compound	system	functional	remark	Pt-C bond length (4 nearest C atoms) [Å]	Pt–C bond-stretching stiffness for each of the 4 C atoms closest to Pt [eV/Å²]
diamond (C)	platinum substitutional, net charge: -1, number of unpaired electrons: 3	PBEsol	its small supercell probably lowers the symmetry; from a small supercell, whose images affect the defect strongly	1.87	27.7